* Ca₂CuFeO₃S (001) [P4/nmm], terminated by half a layer of Cu, with S beneath, from the bulk band edges: r2SCAN electron affinity 4.08 eV
* WMo (110) [Fd3̄m], WMo-terminated, with WMo beneath: r2SCAN outer atoms move out from slab middle (W) -0.09 Å, outer atoms move out from slab middle (Mo) -0.07 Å